Calculated properties

InSb3O6 (space group Pbca) / r2SCAN+rVV10 with the gap of HSE06, with independent particles / film's extinction coefficient k at 193 nm: 1.13 / film's refractive index n at 193 nm: 2.24
intermetallic Hf2IrAl3 (space group Ama2) / r2SCAN, with independent particles / film's extinction coefficient k at 193 nm: 2.26 / film's refractive index n at 193 nm: 2.12 / thickness for an optical density of 3 at 193 nm: 46 nm